DFT results

Crystal & Space group & Functional & Remark & E$_f$ [eV per atom] \\
\hline
Mg$_4$PdZn & C2/m & PET-OMat-S (machine-learned potential) & - & -0.30 \\
ZrGeSi$_4$N$_8$ & Pm & revPBE & doubtful: it includes the strain energy of another functional's geometry & -0.82 \\